Simulation summary

1. zircon (ZrSiO4), substitutional C on the Zr site: DD-RSH-CAM shortest C–O separation, defect charge 0 1.26 Å, C off-site displacement, q = 0 1.49 Å, shortest C–O separation, defect charge -1 1.36 Å, C off-site displacement, q = -1 1.20 Å, shortest C–O separation, defect charge -2 1.19 Å, C off-site displacement, q = -2 0.84 Å
2. β-Ga2O3 [C2/m], C interstitial defect: DD-RSH-CAM shortest C–O separation, defect charge -1 1.31 Å, shortest C–O separation, defect charge -2 1.40 Å
3. body-centered tetragonal NbO2 [I41/a], C interstitial defect: HSE06 (remark: this charge state isn't settled) shortest C–O separation, defect charge +6 1.42 Å, shortest C–O separation, defect charge +4 1.43 Å, shortest C–O separation, defect charge +2 1.42 Å, shortest C–Nb separation, defect charge 0 2.12 Å
4. cuprite Cu2O, substitutional C on the Cu site: HSE06 shortest C–O separation, defect charge +2 1.32 Å, C off-site displacement, q = +2 0.85 Å, C off-site displacement, q = +1 1.55 Å, shortest C–O separation, defect charge -1 1.21 Å, C off-site displacement, q = -1 0.44 Å
5. Aurivillius-phase SrBi2Ta2O9 [Cmc21], C on Bi's site: HSE06 shortest C–O separation, defect charge +1 1.25 Å, C off-site displacement, q = +1 1.63 Å